Simulation summary

According to PBEsol, LaGe₂TaO₈ in I-4, #82 has a volume of 11.2 Å^3/atom.

When CdSe (P63mc) is measured, the band gap is 1.7 eV (bulk). According to TASK, wurtzite CdSe in P63mc has a computed E_gap of 2.02 eV.